First-principles data

Formula	Case	Functional	Remark	E − 0.75 E(perovskite BaTiO$_3$) − 0.25 E(perovskite LaScO$_3$) [meV per formula unit]
La/Sc co-doped BaTiO$_3$ perovskite (2 La replacing Ba and 2 Sc replacing Ti per 8 f.u.)	one special quasirandom structure, stress-free	r2SCAN+rVV10	not checked against measurements	2.3